First-principles data

transition-state theory on rev-vdW-DF2//r2SCAN+rVV10 predicts that the reaction O-H* + Hf(NMe2)4 → O-Hf(NMe2)3* + HNMe2 (Hf(NMe2)4 = tetrakis(dimethylamido)hafnium) at a full inhibitor layer of bis(dimethylamino)dimethylsilane (bound by SiMe2(NMe2)2 + H* → SiC4H12N* + C2H7N; 0.7 per nm²) on amorphous SiO$_2$ with a methylated surface, used as a model of SiOCH, having 2.8 Si-CH$_3$ and 1.4 OH per square nanometer (surface cell area 1.45 nm², p = 10 Pa) (remark: not checked against measurements; from a constrained structure, not a true saddle; one patch of a glass that a learned potential made; the slab may have a lower form; the top may be a constrained point on the way into the layer; with estimated vibrations) has a log10 of the net rate per site in s⁻¹, ignoring competing reactions (150 °C) of -4.0, a log10 of the net rate per site in s⁻¹, ignoring competing reactions (250 °C) of -4.3 and a log10 of the net rate per site in s⁻¹, ignoring competing reactions (350 °C) of -4.4. ωB97X-D3(BJ) predicts that gaseous GaMe(nBu)⁺ (singlet, cation of: butyl(methyl)gallium) has a Hirshfeld charge on the Ga atom of 0.74 e, a Hirshfeld charge on the methyl ligand of 0.03 e and a Hirshfeld charge on the butyl ligand of 0.24 e. optB88-vdW//rev-vdW-DF2 gives Mo(NH3)Cp adsorbed on Mo/N-terminated β-Mo2N(001) (remark: the same calculation in rev-vdW-DF2 missed its lab check) a formation energy (against Mo(s), CH4(g), NH3(g) and H2(g)) of 4.44 eV. optB88-vdW//r2SCAN+rVV10 predicts that bis(ethylcyclopentadienyl)ruthenium adsorbed on a full inhibitor layer of butanal (bound by butanal + H* → C4H9O*; 3.0 per nm²), less one molecule per cell, on monoclinic ZrO$_2$(-111), hydroxylated (4.5 bridging OH per nm²) (surface cell area 1.33 nm²) (remark: not checked against measurements) has a molecular adsorption energy (negative if bound) of -1.35 eV.